First-principles data

Al6Sc2Ti in No. 141 | a calculation of the electrons' pair interaction (RPA screening on LDA's bands, with Morel-Anderson retardation) | Morel–Anderson pseudopotential for 25 meV phonons: 0.10